DFT results

## Al2BeSiN4 (I-42m)
an independent-particle absorption spectrum (r²SCAN+rVV10, shifted to HSE06's gap) results
theoretical blueshift of the optical absorption onset from the electronic band gap: 1.37 eV
double refraction for 589 nm light: 0.003
real part of the complex refractive index at 589 nm: 2.05

## Ga4GeSb2Se (I-4)
an independent-particle absorption spectrum (r²SCAN, shifted to G0W0's gap) results
theoretical blueshift of the optical absorption onset from the electronic band gap: 0.12 eV
double refraction for 589 nm light: 0.262
real part of the complex refractive index at 589 nm: 4.60

## Ga2Ca5As6 (Pbam)
an independent-particle absorption spectrum (r²SCAN, shifted to r²SCAN+rVV10's gap) results
theoretical blueshift of the optical absorption onset from the electronic band gap: 0.67 eV

## Bi7O5F11 (C2)
an independent-particle absorption spectrum (r²SCAN, shifted to HSE06's gap) results
theoretical blueshift of the optical absorption onset from the electronic band gap: 0.11 eV
double refraction for 589 nm light: 0.093
real part of the complex refractive index at 589 nm: 2.03

## La3GaSe6 (Cmc21)
an independent-particle absorption spectrum (r²SCAN, shifted to HSE06's gap) results
theoretical blueshift of the optical absorption onset from the electronic band gap: 0.20 eV
double refraction for 589 nm light: 0.078
real part of the complex refractive index at 589 nm: 2.77

## Ag2HgSiSe2S2 (C2)
an independent-particle absorption spectrum (r²SCAN+rVV10, shifted to HSE06's gap) results
theoretical blueshift of the optical absorption onset from the electronic band gap: 0.20 eV
double refraction for 589 nm light: 0.162
real part of the complex refractive index at 589 nm: 2.99

## Bi2Ge3O9 (P63/m)
an independent-particle absorption spectrum (r²SCAN, shifted to HSE06's gap) results
theoretical blueshift of the optical absorption onset from the electronic band gap: 0.68 eV
double refraction for 589 nm light: 0.029
real part of the complex refractive index at 589 nm: 1.91

## TeO2 (tellurium(IV) oxide) (P212121)
an independent-particle absorption spectrum (r²SCAN, shifted to HSE06's gap) results
theoretical blueshift of the optical absorption onset from the electronic band gap: 0.10 eV
double refraction for 589 nm light: 0.115
real part of the complex refractive index at 589 nm: 2.32
experiment: TeO2 (amorphous): refractive index = 2.2 (at 589 nm); TeO2 (tellurite, Pbca): size of the birefringence = 0.35 (single crystal, at 671 nm)

## FeMnO3 (Ibca), gap: own, wavelength: 614, thickness: 200
r²SCAN+U results
theoretical blueshift of the optical absorption onset from the electronic band gap: 0.34 eV
theoretical Kane energy E_P of the lowest direct interband transition: 0.01 eV
real part of the complex refractive index at 614 nm: 2.88
double refraction for 614 nm light: 0.054

## SbTeI (antimony telluride iodide) (C2/m)
an independent-particle absorption spectrum (r²SCAN, shifted to HSE06's gap) results
theoretical blueshift of the optical absorption onset from the electronic band gap: 0.42 eV
double refraction for 589 nm light: 1.423
real part of the complex refractive index at 589 nm: 4.57

## rutile (titanium(IV) oxide)
an independent-particle absorption spectrum (r²SCAN, shifted to HSE06's gap) results
theoretical blueshift of the optical absorption onset from the electronic band gap: 0.49 eV
double refraction for 589 nm light: 0.211
real part of the complex refractive index at 589 nm: 2.56
experiment: size of the birefringence = 0.287 (rutile, visible), refractive index = 2.616 (rutile, at 589 nm, lower of two principal indices)

## AlSrSiN3 (Cc), gap: HSE06, wavelength: 589, thickness: 500
an independent-particle absorption spectrum (r²SCAN, shifted to HSE06's gap) results
theoretical blueshift of the optical absorption onset from the electronic band gap: 0.60 eV
real part of the complex refractive index at 589 nm: 2.12
double refraction for 589 nm light: 0.066